DFT results

AgHoO2 (R-3m, No. 166)
functional: r2SCAN-L
remark: not the ground state
maximum spin magnetic moment on a single atom: 3.801 μB